Computed values

| compound | system | functional | work function φ [eV] |
|---|---|---|---|
| PtSn | (10-10) thin film, ≈7 Å thick, Sn → Ge substitution at the outermost Sn sites | optB88-vdW | 4.68 |